DFT results

## an SnS-type monolayer of SiGeTe2 (Si and Te above, Ge and Te below), in a form with no polar shift, on the polar form's lattice
LDA results
remark: not checked against measurements; the gap closes, so it's sensitive to the k-mesh
energy measured from that of the polar phase: 27.49 meV per 4-atom cell

## 4H-SiC (space group P6<sub>3</sub>mc, no. 186), vacancy–S complex (VSi–SC), hexagonal C site plus cubic (k) Si site, M(q = 0) = 2 μ_B, M(q = -1) = 1 μ_B
r²SCAN results
remark: the spin is unsure; from an extrapolated curve; such barriers missed their lab check, and real ones can be far lower
E<sub>b</sub>,p (classical, CC diagram, q = -1 before capture): 1.66 eV

## V_O + S near the interface of a-SiO<sub>2</sub> on a-InGaZnO<sub>4</sub>, a-InGaZnO<sub>4</sub> side of interface 2, d = 0.7 Å
r²SCAN results
remark: one site in one model; not checked against measurements
sulfur binding energy (positive when bound, relative to the free atom) for a charge-conserving reaction at q = +1: 4.34 eV
sulfur binding energy (positive when bound, relative to the free atom) for a charge-conserving reaction at q = 0: 4.78 eV

## pristine Ta(110), C atom (in CH3Al; bonded to 3 H and Al) of the adsorbed product of the step AlMe2* → AlMe* + Me* (earlier: AlMe3 monomer dissociates at its bond to Me), θ = 0.81 nm⁻²
PBEsol ΔSCF on r2SCAN+rVV10 geometries results
remark: its lab check passed, but had no case like this; the product may have lower forms; a charge-transfer final state, so the main line may lie higher
C 1s binding energy (referenced to the Fermi level, calibrated to one measured line): 283.57 eV

## In-Ga-Zn oxide (amorphous, 2:3:1 metal atomic ratio), In atom (bonded to 5 O; 2.62 Å from the defect) at interstitial H (charge -1; as a hydroxyl; nearest metals In at 2.6 Å, Ga at 2.8 Å, In at 2.9 Å, Ga at 3.0 Å and In at 3.1 Å)
LAK on r2SCAN geometries results
remark: such values missed their lab check, which had only other elements; a learned potential made the glass; metals trap two of the electrons, and in HSE06 such forms are almost never as stable as charge +1; includes a lasting rearrangement of the glass
¹¹⁵In quadrupole coupling C_Q (eQV_zz/h): 159 MHz

## clean Cu<sub>2</sub>O(111) slab, reaction CuCl(py)* + H* (on O) → Cu vacancy holding 1 H + CuCl(py)(g) (py = pyridine) at a top Cu atom (originally bonded to 1 O), in-plane supercell area: 1.24 nm2
RPBE//r2SCAN+rVV10 results
remark: not checked against measurements; its electronic state is in doubt
desorption energy of the volatile etch product: 0.74 eV

## rock-salt MgO, Sc–Sc complex (ScMg–ScMg), charge +1, spin 1/2, about D2h symmetry, nucleus: Sc with 6 O at 2.11 to 2.17 Å, part of the defect and with the most spin, mean of 2 alike
PBEsol on HSE06 geometries results
remark: not checked against measurements
⁴⁵Sc quadrupolar coupling constant C<sub>Q</sub>: 1.92 MHz

## Si(111) with an overlayer of SiO<sub>2</sub> (model 2), Si atom (bonded to 1 O at 1.55 Å and 3 Si at 2.36 to 2.41 Å; 1.5 Å from the defect's centre; 0.7 Å into the Si from the interface) at an O dangling bond (backed by one Si) (charge -1; 0.8 Å into the amorphous SiO2 from the interface) in a stack
PBEsol ΔSCF on HSE06 geometries results
remark: atoms' shifts narrowly missed their lab check; one small model of the interface; the frozen core made Si's shifts 12% too large in test molecules
Si 2p core-level shift relative to the same atom in the defect-free structure: -1.35 eV
initial-state Si 2p binding energy shift relative to the same atom in the defect-free structure: -1.44 eV
final-state contribution to the Si 2p core-level shift relative to the same atom without the defect: 0.09 eV

## cubic diamond (C), S–Mg complex (SC–MgC), charge -1, spin 1/2, about Cs symmetry, nucleus: C with 3 C at 1.47 to 1.52 Å and 1 Mg at 1.80 Å, 2.61 Å from the atom with the most spin
DD-PBE0 on HSE06 geometries results
remark: this charge is never the stable one; probably depends on the cell's size
¹³C Fermi contact term a: 23.9 MHz
dipolar part of the ¹³C hyperfine interaction, (A∥ − A<sub>iso</sub>)/2: 2.20 MHz
∫(ρ↑ − ρ↓) dV over the atom's Voronoi cell: 0.027 electrons

## monoclinic HfO2(010) between W(110) electrodes with 5.6 more O per nm², O atom (bonded to 2 W at 2.04 to 2.11 Å and 1 Hf at 2.05 Å; 3.6 Å from the defect's centre; 1.6 Å into the monoclinic HfO2(010) from the electrode's outer plane) at H on O's site (1.8 Å into the monoclinic HfO2(010) from the electrode's outer plane) in a stack
PBEsol ΔSCF on r2SCAN geometries results
remark: atoms' shifts narrowly missed their lab check; one small model of the interface; includes a wider rearrangement of the stack
O 1s core-level shift relative to the same atom in the defect-free structure: -1.03 eV
initial-state O 1s binding energy shift relative to the same atom in the defect-free structure: -0.79 eV
final-state contribution to the O 1s core-level shift relative to the same atom without the defect: -0.24 eV

## clean GaAs(110), reaction GeH4(g) → GeH3* + H* (dissociative adsorption; GeH3 goes to the Ga atom and H to the As atom) at two bonded surface atoms (bare Ga and bare As), 1.35 nm² cell
transition-state theory on r2SCAN+rVV10 results
remark: this method missed its lab check on barriers
log10(rate/s⁻¹) per free site from the gas at 1 Torr, 400 °C: -2.6
log10(rate/s⁻¹) per free site from the gas at 1 Torr, 550 °C: -1.4
log10(rate/s⁻¹) per free site from the gas at 1 Torr, 700 °C: -0.6
log10 of the surface reaction rate constant in s⁻¹, starting from the adsorbed state, at 400 °C: 4.3
log10 of the surface reaction rate constant in s⁻¹, starting from the adsorbed state, at 550 °C: 5.8
log10 of the surface reaction rate constant in s⁻¹, starting from the adsorbed state, at 700 °C: 6.9

## SiHMe3 adsorbed on Ge(100)-(2×1), with one OH and one H on each dimer, and every OH on the same side of the row, coverage 0.78 per nm², reacted: split into SiC3H10O (with OH from the surface, unbound) and H (on Ge), 1 Si-H bond opened
ωB97M-V//r2SCAN+rVV10 results
remark: not checked against measurements; other products may be lower
reactive chemisorption energy, gas-phase reference (negative = exothermic): -1.54 eV

## H<sub>2</sub>O<sub>2</sub>(a) → OOH(a) + H(a) on the Pt(111) facet
harmonic transition-state theory on rev-vdW-DF2 results
remark: this method missed its lab check on barriers
decadic logarithm of the forward rate coefficient in s⁻¹ at 200 °C: 7.6
decadic logarithm of the forward rate coefficient in s⁻¹ at 300 °C: 8.3
decadic logarithm of the forward rate coefficient in s⁻¹ at 400 °C: 8.9
log10 k<sub>b</sub> (s⁻¹ per site, unit coverages) at 300 °C: 9.5
log₁₀ of the surface reaction probability per collision from the gas phase at 300 °C: -3.0

## Ir in place of one Al atom in the top plane of the Al/Ru-terminated RuAl(110) surface
rev-vdW-DF2 results
signed vertical distance of Ir above the clean slab's top atoms: 0.01 Å
displacement Δr of Ir from its nominal lattice site: 0.01 Å
d<sub>min</sub>(Ir–Ru): 2.58 Å
d<sub>min</sub>(Ir–Al): 2.94 Å
atoms-in-molecules (AIM) charge of iridium: -0.53 e
maximum atomic displacement d<sub>max</sub> in the host: 0.11 Å

## zinc-blende InP (space group F-43m), interstitial N, neutral, 1 unpaired electron
HSE06 (partly with r2SCAN force constants) + T-matrix results
remark: not checked against measurements; leaves out scattering by the defect's spin or reorientation; from a small supercell, whose images affect the defect strongly; rough, as an atom is too loosely held to be harmonic
lowest phonon scattering resonance frequency (sharp or broad) from phase-shift analysis: 1.4 THz

## intermediate 2 of the F⁻-induced Ge-Si bond cleavage of Ge(SiH<sub>3</sub>)(OH)F-SiH<sub>3</sub>, a cluster model of SiGe, in water, 3 further explicit waters, etchant at 1 mol/L, associative path; at this point: with the bond broken and a new group on the center
ωB97M-V/SMD//B3LYP-D4 results
intrinsic atomic orbital (IAO) charge on the Ge center: 1.39 e
charge of the departing Si atom in the intrinsic atomic orbital basis: -0.28 e